Calculated properties

- gas-phase electron-impact dissociative ionization e + RuO2 → RuO⁺ + O + 2e: r²SCAN-D4//ωB97X-D3(BJ) (remark: not checked against measurements; a ground state's spin is unsure) 0 K thermochemical limit for the reaction 14.30 eV
- Ti2AlC (P63/mmc), O trapped at a vacancy of Ti, O next to 3 Ti, one Al atom moved from its own site to a site of Ti, including the vacancy's formation, O taken from H2O with release of H2, removed Ti referred to the pure element: PBEsol on rescaled r²SCAN geometries (remark: not checked against measurements) heat of solution without zero-point correction 2.63 eV, solution energy with zero-point vibrational energy (ZPVE) evaluated at the r2SCAN level 2.41 eV
- isolated neutral Cr–Re atom pair, head-on impact, CM-frame energies, lowest electronic state obtained: scalar-relativistic ωB97M-V (remark: not checked against measurements; lacks spin-orbit coupling, which matters here) closest-approach distance at 1 eV 1.769 angstrom, closest-approach distance at 3 eV 1.620 angstrom, closest-approach distance at 10 eV 1.436 angstrom, closest-approach distance at 30 eV 1.256 angstrom, closest-approach distance at 100 eV 1.041 angstrom
- beryllium-doped tetragonal ZrO2 (space group P42/nmc) with Be on 3.12% of its cation sites and compensating vacancies on 1.56% of its O sites, 0 GPa, Zr31BeO63 quasirandom supercell, single configuration: r2SCAN meta-GGA (remark: the same calculation in r2SCAN+rVV10 missed its lab check) ΔE relative to the polar Pca2_1 phase 0.2 meV per formula unit
- bare, unpassivated (101) surface of the anatase polymorph of TiO2, N atom (in C2H6N; bonded to 2 C, and to Ti of the surface) of the adsorbed product of the step SiMe3(NMe2) → SiMe3* + NMe2*, θ = 0.86 nm⁻²: HSE06 ΔSCF on r²SCAN+rVV10 geometries (remark: not checked against measurements; the product may have lower forms) N 1s CLS (reference: N bonded to 2 C and 1 Si in gaseous TMSDMA) -0.63 eV
- Zn(C4H4O6)(OH)(H2O)3⁻ (aq), distorted trigonal bipyramidal, singlet, ligand bound by 1 carboxyl O, protonated at alcohol O ×2; ligand, in any protonation state: L-tartrate: B3LYP-D4/C-PCM with no outer waters highest ν_harm 3834 cm⁻¹
- Pd5InP (P4/mmm), r2SCAN structure: r²SCAN + Boltzmann transport with a constant relaxation time (remark: this method missed its lab check on Hall coefficients for a constant mean free path; a component's sign depends on the scattering that is assumed) weak-field ordinary Hall coefficient at 295 K with the magnetic field along the a axis 2.32 ×10⁻¹⁰ m³/C, low-field ordinary Hall coeff. (295 K, B ∥ c, n-type negative) 4.50 ×10⁻¹⁰ m³/C, orientation-averaged normal Hall coefficient at 295 K (low field, negative for n-type conduction) 3.04 ×10⁻¹⁰ m³/C
- HfZrO4 (Pc, No. 7), V_O center, O position, neighbour shell 2 Hf + 1 Zr averaging 2.11 Å, spin moment 0 μB at q = +2, 1 μB at q = +1: HSE06 hybrid DFT (2+/+) CTL above the VBM 3.76 eV, (2+/+) CTL below the CBM 1.85 eV
- Si(CH3)4 + AlCl3 → SiCl(CH3)3 + Al(CH3)Cl2 ligand-exchange transition state in the gas phase, reaction path with 2S+1 = 1: ωB97X-D3(BJ) magnitude of the imaginary wavenumber 240 cm⁻¹, q_Hirshfeld (first reactant fragment) 0.22 e
- vacuum-separated ZrO2 (101) slab containing 3 cation planes and constructed from the tetragonal structure (space group P42/nmc), H2O adsorbed on both surfaces at 4 per 45 Å² each, indexed to lattice parameters 3.6, 3.6 and 5.2 Å: r²SCAN on r²SCAN+rVV10 geometries (remark: the same calculation in r2SCAN+rVV10 missed its lab check) surface energy per unit area (mean of both faces, relative to the crystal and free H2O at 0 K) -0.33 J m-2, mean H2O uptake energy per molecule, relative to the adsorbate-free film (negative if downhill) -1.106 eV
- amorphous SiBCN containing 8 atomic percent hydrogen (modeled as Si28B24N54C8H10), reaction Si-N + NH3 → Si-NH2 + H-N of one molecule with one Si-N bond, at one Si–N bond (1.71 Å) chosen for its low-lying transition state, where the attacked Si has 2 N and 1 C neighbors and the leaving N has 3 Si, at 112° and 114° to the bond: r²SCAN+rVV10 (remark: barely checked against measurements; the glass is a bond-switching model; this glass's gap and easiest reactions may be those of defects; probably about 0.2 eV too low, to judge by coupled cluster on molecules; the attacked bond doesn't fully break) E(TS) − E(free molecule) − E(empty glass) -0.40 eV, activation energy relative to the molecule's lowest-energy state next to the bond 1.48 eV
- pristine tungsten (110) substrate, C atom (in C6H5S; bonded to H and 2 C, and to W of the surface; C-C 1.44 to 1.47 Å, C-surface W 2.20 Å; one of 2 alike) of reacted PhSH (split into C6H5S (on W) and H (on W)), θ = 0.88 nm⁻²: r²SCAN ΔSCF on r²SCAN+rVV10 geometries (remark: its lab check passed, but had no case like this; other products may be lower) binding energy E_b of the carbon 1s level with respect to the Fermi energy after calibration to one experimental line 283.94 eV
- clean InN(11-20) surface, reaction Ge (adatom) + In (top layer) → Ge (top layer) + In (adatom) (an adatom's exchange into the top layer), A = 1.40 nm² per surface cell: RPBE//r²SCAN+rVV10 (remark: not checked against measurements) reaction energy ΔE -1.31 eV
- initially adsorbate-free p(2×2) asymmetric-dimer Si(100) slab with Cl added at an areal density of 10.2 nm⁻², one impact of a neutral 25 eV Ar atom, incident along the normal, aimed at a point 0.1 Å from the highest Si atom, on a line that passes 1.85 Å from Cl 1.0 Å above the top and 0.10 Å from Si at the top, slab at 0 K, depths below the host's highest atom, negative above it: r²SCAN molecular dynamics (remark: one trajectory, not a mean) total kinetic energy of the slab atoms after 53 fs 14.10 eV, total kinetic energy of the slab atoms after 77.9 fs 7.61 eV, total kinetic energy of the slab atoms after 101.9 fs 9.47 eV, total kinetic energy of the slab atoms after 125.9 fs 8.90 eV, total kinetic energy of the slab atoms after 167.9 fs 7.64 eV, total kinetic energy of the slab atoms after 545.7 fs 6.80 eV
- two-dimensional MoS2 monolayer, one impact of a neutral 15 eV Ar atom, incident along the normal, aimed at a point 0.1 Å from the highest atom, which is S, on a line that passes 0.10 Å from S at the top and 1.73 Å from Mo 1.6 Å below the top, slab at 0 K, depths below the host's highest atom, negative above it: r²SCAN molecular dynamics (remark: one trajectory, not a mean) projectile–nearest-atom separation at 1.3 fs 3.74 angstrom, projectile–nearest-atom separation at 8.9 fs 3.09 angstrom, projectile–nearest-atom separation at 16.7 fs 2.46 angstrom, projectile–nearest-atom separation at 25.1 fs 1.91 angstrom, projectile–nearest-atom separation at 29.4 fs 1.80 angstrom, projectile–nearest-atom separation at 56.8 fs 2.61 angstrom
- Cu(111) with adsorbed CH3C(CH)OH: rev-vdW-DF2 net atoms-in-molecules (AIM) charge of the adsorbate -0.29 e, adsorption-induced work function shift Δφ for a surface area of 0.9 nm² per adsorbate -0.57 eV, highest adsorbate normal-mode frequency (harmonic approximation) 3210 cm⁻¹